1. lead bromide (Cmce), two-dimensional crystal, layer count 3: DFT (LDA) ionization potential 7.0 eV
2. SnGe2SeTe2 (P3m1), (11-20) surface, 6.2 Å film: DFT-PBE ionization potential 4.5 eV
3. wurtzite GaP (P63mc), (10-10) surface, 13.3 Å film: PBE0@PBE ionization potential 6.0 eV [experiment: GaP (F-43m): ionisation energy = 6 eV (approximate)]
4. rubidium carbonate (P6₃/mcm), (101̄1)-oriented surface, slab thickness = 4.1 Å: revPBE ionization potential 3.3 eV